Calculated properties

crystal, symmetry, case, method, remark, calculated direct band gap [eV]
Ge5Si3, "P3m1, No. 156", -, PBE, doubtful: the gap is so narrow that the bands may be crossed or inverted, 0.133
YGaAl2N4, "P-42m, No. 111", under +5.4% shear between [110] and [001], TPSS, -, 2.410